r2SCAN on HSE06 geometries gives Sc_{Al}–v_{Al} in AlN (charge -1, spin 1, about Cs symmetry) a total spin population on the Al atoms of 0.00 electrons, a total spin population on the N atoms of 1.99 electrons and a total spin population on the Sc atoms of 0.01 electrons.

PBEsol on HSE06 geometries gives Hf_{Al}–H_{i} in theta-Al2O3 (charge -1, spin 1/2, on the Al site with 6 O at a mean 1.93 Å, about Cs symmetry) a total spin population on the Al atoms of 0.27 electrons, a total spin population on the H atoms of 0.10 electrons, a total spin population on the Hf atoms of 0.30 electrons and a total spin population on the O atoms of 0.33 electrons.